DFT results

Experiment gives Ni2Si (anti-PbCl2 type, low-temperature form, Pnma) a formation enthalpy of -132 kJ/mol (298 K).
Q: What does r2SCAN give for tetragonal dinickel silicide (I4/mmm)?
A: The E_form is -0.38 eV atom⁻¹.